crystal	symmetry	case	theory	remark	result
OH⁻ cleavage of Si-C in SiF3-CH2NH2(aq), a cluster model of a low-κ film as made or after plasma	-	3 further explicit waters, etchant at 1 mol/L, associative path	ωB97M-V/SMD//B3LYP-D4	this method missed its lab check	electronic energy of the product complex relative to the separated reactants -253.7 kJ/mol
MeCp(ads) → cyclo[C(CH2)CHCHCHCH](ads) + H(ads) on Ir(100)	-	-	optB88-vdW//rev-vdW-DF2	the same calculation in rev-vdW-DF2 missed its lab check	activation barrier from the adsorbed reactant 0.62 eV
AlH(CH3)2Cl(ads) on NiAl(100) with Al termination	-	-	optB88-vdW//rev-vdW-DF2	the same calculation in rev-vdW-DF2 missed its lab check; a bond is so stretched that an adsorbate may be little more than its pieces; some starts fell apart, so it may be short-lived	formation energy (against Al(s), CH4(g), HCl(g) and H2(g)) -2.52 eV
phosphorus-doped ZnSe (F-43m) with a dopant concentration of 6.9×10²⁰ atoms/cm³ (3.12% of the selenium replaced)	-	periodic array of neutral dopants, at the undoped r2SCAN lattice, no spin-orbit coupling	LAK on r2SCAN geometries	not checked against measurements	Fermi level below the valence band edge 0.118 eV; Fermi level below the conduction band edge 2.388 eV
WO3 in the amorphous state	-	reaction W-O + H2S → W-SH + H-O of one molecule with one W-O bond, mean over 3 typical bonds	rev-vdW-DF2 on r2SCAN+rVV10 geometries	the same calculation in r2SCAN+rVV10 missed its lab check on reaction energies; a learned potential made the glass; its cells are open ones, with large voids; the search is unsure in glasses with a metal; at some sites the attacked bond doesn't fully break	reaction energy (from the free gas and the empty glass, negative if favourable) 0.00 eV
rutile germania	P4_2/mnm, no. 136	interstitial Mo, in the growth that favours it most, with chemical potentials relative to the elements of -0.89 eV for Mo	r2SCAN with HSE06 band edges	a lower state may be missing; not checked against measurements	formation energy with Fermi level at valence band top (charge +2) 0.75 eV
interfacial H in the Rh(111)/SiO2(0001) coincidence interface (crystalline SiO2, α-quartz structure, O-terminated)	-	one solute atom per 0.81 nm², matched at 13:4 surface cells, rotated by 13.9°, SiO2 strained by -1.5% and -1.5%	RPBE	not checked against measurements; an idealized interface, with no sites tried inside the SiO2	segregation energy from an interstitial site in bulk Rh (negative if bound) (most stable site) -1.94 eV
amorphous In-Ga mixed oxide with a molar In-to-Ga ratio of 1:5	-	Ga atom (bonded to 4 O; 3.60 Å from the defect) at an O vacancy (charge +2; the missing O was bonded to 1 In and 2 Ga; nearest metals Ga at 2.1 Å, Ga at 2.4 Å, In at 2.5 Å, Ga at 3.6 Å and Ga at 3.6 Å)	LAK on r2SCAN geometries	such values missed their lab check; a learned potential made the glass; includes a lasting rearrangement of the glass	quadrupole coupling C_Q of ⁷¹Ga -20.7 MHz
hydroxylated α-cristobalite SiO2(101) (single silanols, 4.9 OH/nm²)	-	N atom (in Cl3H2NTa; bonded to 2 H and Ta) of the adsorbed product of the step O-TaCl4* + NH3 → O-TaCl3(NH2)* + HCl (earlier: TaCl5 binds at O-H and loses Cl as HCl), coverage 0.61 per nm²	HSE06 ΔSCF on r2SCAN+rVV10 geometries	its lab check passed, but had no case like this; the product may have lower forms	core-level N 1s binding energy (from the vacuum level of the adsorbate-free surface, calibrated to one measured line) 404.61 eV
clean GaN(000-1) surface with gallium adatoms in a (2×2) arrangement	-	reaction B(C2H5)3(g) → B(C2H5)2* + C2H5* (dissociative adsorption; B(C2H5)2 goes to the N rest atom and C2H5 to the Ga adatom) at an adatom and the nearest rest atom (bare Ga and bare N), 1.05 nm² cell	rev-vdW-DF2//r2SCAN+rVV10	r2SCAN+rVV10 missed its lab check on barriers	activation barrier (from the adsorbed state) 0.44 eV; transition-state energy (relative to the separated reactants) -0.49 eV; reverse barrier 2.34 eV; overall barrier (largest rise from any state to a later one) 0.44 eV
the product complex of the gas-phase protolysis WH2Cl4 + H2 → WH3Cl3 + HCl	-	singlet	ωB97X-V	-	H-Cl distance (bond that the reaction forms) 1.28 Å; H-Cl Mayer bond order (bond that the reaction forms) 0.97
otherwise adsorbate-free Si(001)-(2×1)	-	reaction CH2* → CH* + H* (decomposition of an adsorbed fragment; the group's H moves to a surface Si atom that is two bonds from its site) bridging the two atoms of one dimer (Si and Si), 2.36 nm² cell	rev-vdW-DF2//r2SCAN+rVV10	r2SCAN+rVV10 missed its lab check on barriers	reverse barrier 1.42 eV
orthorhombic Hf0.5Zr0.5O2 film between (001)-oriented tungsten electrodes	-	W atom (bonded to 1 H at 1.85 Å and 10 W at 2.74 to 3.23 Å; bonded to the added H; 3.1 Å into the electrode from the electrode's outer plane that the polarization points away from) at interstitial H (3.0 Å into the electrode from the electrode's outer plane that the polarization points towards) in a stack	PBEsol ΔSCF on r2SCAN geometries	atoms' shifts narrowly missed their lab check; one small model of the interface	core-level W 4f7/2 binding energy (from the Fermi level, calibrated to one measured line) 31.18 eV; core-level W 4f binding-energy shift (relative to the mean line inside the electrode without the defect) 0.14 eV; initial-state part of the W 4f shift (relative to the mean line inside the electrode without the defect) 0.17 eV; final-state (screening) part of the W 4f shift (relative to the mean line inside the electrode without the defect) -0.03 eV
the gas-phase reaction Ru(cyclo[CHCHCHCHN])(EtCp) + Si(CH3)(OSiH3)3 → Ru(cyclo[CHCHCHCHN])(CH3) + Si(OSiH3)3(cyclo[C(CH2CH3)CHCHCHCH])	-	second reactant: a molecular model of a methyl; surface modeled: a low-k organosilicate	r2SCAN-D4//ωB97X-D3(BJ)	not checked against measurements	reaction enthalpy at 298 K 357.3 kJ/mol
ordinary Si-Si bond with one extra F, near the interface of Si4O5N2 with Si(001)	-	0.1 Å into the amorphous Si4O5N2 from interface 2	DFT-HSE06	one site in one model; its depth differs with its charge; this method missed its lab check	transition level above valence band of Si (+1/0) 0.42 eV
ordered Ga0.875Al0.125As	F-43m, no. 216	P substituting for As, an ordered alloy, on the 16e site with 1 Al + 3 Ga neighbours at a mean 2.45 Å, with the pure elements as reservoirs	rev-vdW-DF2 with HSE06 band edges	not checked against measurements	formation energy with Fermi level in mid gap -0.18 eV; most stable charge with Fermi level in mid gap 0.00 e